F migration by the vacancy mechanism in Sr5(PO4)3F [P63/m] (charge: -1, path: the easiest) was studied in r2SCAN on a learned potential's paths, where its migration barrier equals 0.44 eV.
the C15 ZrFe₂ (100) surface [Fd3̄m, cubic] (a half-occupied layer of Zr termination above 2 Fe) was studied in DFT-r2SCAN, where its outer atoms move out from slab middle (Zr) equals -0.20 Å.
Within DFT-r2SCAN, the Sr₂OsH₆ (111) surface [Fm3̄m, cubic] (Sr termination above 3 H) is found to have a tensile surface stress averaged over directions of 1.1 N/m.
Within DFT-r2SCAN, the Sc₂Ge₃ (010) surface [Immm, orthorhombic] (Ge termination above Sc₂Ge) is found to have a work function of 4.47 eV.
Within DFT-r2SCAN, the (101̄1) surface of willemite (Zn₂SiO₄) (O (out of ZnO) termination above Zn, Zn, O, Si, 2 O (out of 3 O) and 3 O, from the bulk band edges) is found to have an ionization energy of 7.76 eV.
Within r2SCAN+U, the Gd₂NiO₄ (101) surface [I4/mmm, tetragonal] (NiO termination above O and, on the other side, O termination above Gd) is found to have a mean tensile surface stress averaged over directions of 0.2 N/m.
Within r2SCAN with HSE06 band edges, N on S's site in CaGa2S4 [Fddd] (site 32h at 0.0 0.34 0.5) is found to have an emission width at 300 K (electron capture at charge 0) of 0.56 eV.
Within DFT-HSE06, PuSe₂Br₂ [P1̄, triclinic] is found to have a theoretical layer band gap of 1.02 eV.
Ta₉VO₂₅ [I4̄, tetragonal] was studied in r2SCAN with HSE06 band edges (remark: only lower bounds), where its p type limit above valence band equals 1.61 eV.
A Mg-for-Al substitution (MgAl) in rock-salt AlN was studied in DFT-HSE06, where its transition level above valence band (0/-1) equals 0.05 eV and its transition level below conduction band (0/-1) equals 6.00 eV. As measured, AlN (phase not stated) has a defect level above the valence band of 0.5 eV (for Mg, 10 K, acceptor, approximate, photoluminescence).
Within DFT-r2SCAN, the alpha-RhBi₂ (001) surface (Bi termination above Bi and Rh) is found to have a work function of 4.32 eV.
Within DFT-r2SCAN, the (110) surface of Mg2CoIr5B2 [P4/mbm] (ending in half a plane of Co over MgIr2) is found to have a surface energy of 2.16 J/m2.
Within DFT-HSE06, Zr-vacancy-assisted migration of Zr-site Ge in monoclinic ZrO₂ (q=-4) is found to have a migration barrier (along [0 0 1]) of 2.69 eV and a top of the highest hop in which the guest moves of 2.31 eV.
A missing Te atom (VTe) in ordered Mg₀.₂₅Hg₀.₇₅Te [P4̄3m, cubic] (growth conditions giving the lowest defect formation energy) was studied in r2SCAN+rVV10 with HSE06 band edges (remark: further charges may be stable), where its formation energy with Fermi level at valence band top (charge +2) equals 0.59 eV and its formation energy with Fermi level at valence band top (charge 0) equals 1.38 eV.
A neutral missing Y atom (VY) in Y₃ScO₆ [R3̄, rhombohedral] (in the yttrium-rich limit) was studied in DFT-r2SCAN, where its unrelaxed formation energy equals 15.59 eV and its change of net moment equals 1 μB.
Within DFT-HSE06, Mn on Ga's site next to S on N's site in wurtzite GaN [P63mc] is found to have a transition level above valence band (+2/+1) of 0.30 eV, a transition level below conduction band (+2/+1) of 2.90 eV, a transition level above valence band (+1/0) of 1.20 eV and a transition level below conduction band (+1/0) of 2.00 eV.